* melt-quenched amorphous Si<sub>0.82</sub>La<sub>0.12</sub>Al<sub>0.06</sub>O<sub>0.801</sub>N<sub>0.739</sub>: r²SCAN+rVV10 (remark: a learned potential made the glass) specific mass 3.36 g/cc
* amorphous Zr56Si28Al11Hf5 oxide: r²SCAN+rVV10 (remark: a learned potential made the glass) gravimetric density 4.441 g/cc, elastic modulus 104.066 GPa, mean cationic coordination number ⟨CN⟩ 5.439, average distance between bonded atoms 1.992 Å, formation energy E<sub>f</sub> -3.378 eV atom⁻¹
* melt-quenched amorphous Ga<sub>30</sub>Ge<sub>38</sub>Te<sub>32</sub>: r²SCAN+rVV10 (remark: a learned potential made the glass) gravimetric density 5.401 g/cc, elastic modulus 52.409 GPa, average coordination number 3.607, average distance between bonded atoms 2.585 Å, formation energy E<sub>f</sub> -0.057 eV atom⁻¹
* melt-quenched amorphous (La<sub>2</sub>O<sub>3</sub>)<sub>0.301</sub>(SiO<sub>2</sub>)<sub>0.601</sub>(Y<sub>2</sub>O<sub>3</sub>)<sub>0.098</sub>: a learned potential specific mass 4.693 g/cc, number density n 68.695 atoms/nm³, mean cationic coordination number 5.822
* melt-quenched amorphous (ZrO<sub>2</sub>)<sub>0.674</sub>(SiO<sub>2</sub>)<sub>0.221</sub>(Ta<sub>2</sub>O<sub>5</sub>)<sub>0.105</sub>: r²SCAN+rVV10 (remark: a learned potential made the glass) gravimetric density 5.181 g/cc, elastic modulus 105.451 GPa, mean cationic coordination number ⟨CN⟩ 5.750, average distance between bonded atoms 2.027 Å, formation energy E<sub>f</sub> -3.364 eV atom⁻¹
* melt-quenched amorphous (Ta<sub>2</sub>O<sub>5</sub>)<sub>0.357</sub>(TiO<sub>2</sub>)<sub>0.571</sub>(Bi<sub>2</sub>O<sub>3</sub>)<sub>0.071</sub>: r²SCAN+rVV10 (remark: a learned potential made the glass) specific mass 6.60 g/cc
* melt-quenched amorphous Ge<sub>15</sub>Te<sub>35</sub>Se<sub>50</sub>: r²SCAN+rVV10 (remark: a learned potential made the glass) specific mass 4.80 g/cc
* melt-quenched amorphous Ge<sub>47</sub>Sb<sub>15</sub>Se<sub>38</sub>: r²SCAN+rVV10 (remark: a learned potential made the glass) gravimetric density 5.062 g/cc, elastic modulus 36.007 GPa, average coordination number 3.137, average distance between bonded atoms 2.537 Å, formation energy E<sub>f</sub> -0.044 eV atom⁻¹
* amorphous Hf48Si35Al17 oxide: r²SCAN+rVV10 (remark: a learned potential made the glass) gravimetric density 5.942 g/cc, elastic modulus 113.139 GPa, mean cationic coordination number ⟨CN⟩ 5.198, average distance between bonded atoms 1.937 Å, formation energy E<sub>f</sub> -3.345 eV atom⁻¹
* a-Co<sub>35</sub>Fe<sub>27</sub>Si<sub>14</sub>B<sub>24</sub>: DFT-r2SCAN (remark: a learned potential made the glass) gravimetric density 7.145 g/cc, average coordination number 11.8, average distance between bonded atoms 2.397 Å, formation energy E<sub>f</sub> -0.088 eV atom⁻¹
* melt-quenched amorphous (Al<sub>2</sub>O<sub>3</sub>)<sub>0.657</sub>(La<sub>2</sub>O<sub>3</sub>)<sub>0.248</sub>(SiO<sub>2</sub>)<sub>0.095</sub>: r²SCAN+rVV10 (remark: a learned potential made the glass) gravimetric density 4.200 g/cc, elastic modulus 119.416 GPa, mean cationic coordination number ⟨CN⟩ 5.229, average distance between bonded atoms 2.064 Å, formation energy E<sub>f</sub> -3.374 eV atom⁻¹
* B-Al-Si-O-N glass (cation ratio B:Al:Si = 37:36:27, N/(N+O) = 0.32): r²SCAN+rVV10 (remark: a learned potential made the glass) gravimetric density 2.518 g/cc, elastic modulus 109.378 GPa, mean cationic coordination number ⟨CN⟩ 3.659, average distance between bonded atoms 1.656 Å, formation energy E<sub>f</sub> -2.242 eV atom⁻¹
* melt-quenched amorphous Si<sub>0.75</sub>Zr<sub>0.25</sub>O<sub>0.633</sub>N<sub>0.911</sub>: r²SCAN+rVV10 (remark: a learned potential made the glass) specific mass 3.52 g/cc
* melt-quenched amorphous (Al<sub>2</sub>O<sub>3</sub>)<sub>0.5</sub>(Y<sub>2</sub>O<sub>3</sub>)<sub>0.28</sub>(Sc<sub>2</sub>O<sub>3</sub>)<sub>0.13</sub>(La<sub>2</sub>O<sub>3</sub>)<sub>0.09</sub>: r²SCAN+rVV10 (remark: a learned potential made the glass) gravimetric density 4.238 g/cc, elastic modulus 120.325 GPa, mean cationic coordination number ⟨CN⟩ 5.388, average distance between bonded atoms 2.100 Å, formation energy E<sub>f</sub> -3.540 eV atom⁻¹
* melt-quenched amorphous (SiO<sub>2</sub>)<sub>0.758</sub>(Y<sub>2</sub>O<sub>3</sub>)<sub>0.242</sub>: r²SCAN+rVV10 (remark: a learned potential made the glass) gravimetric density 3.539 g/cc, elastic modulus 78.317 GPa, mean cationic coordination number ⟨CN⟩ 4.935, average distance between bonded atoms 1.968 Å, formation energy E<sub>f</sub> -3.313 eV atom⁻¹
* melt-quenched amorphous (ZrO<sub>2</sub>)<sub>0.585</sub>(La<sub>2</sub>O<sub>3</sub>)<sub>0.17</sub>(HfO<sub>2</sub>)<sub>0.246</sub>: r²SCAN+rVV10 (remark: a learned potential made the glass) gravimetric density 6.555 g/cc, elastic modulus 117.830 GPa, mean cationic coordination number ⟨CN⟩ 6.646, average distance between bonded atoms 2.248 Å, formation energy E<sub>f</sub> -3.732 eV atom⁻¹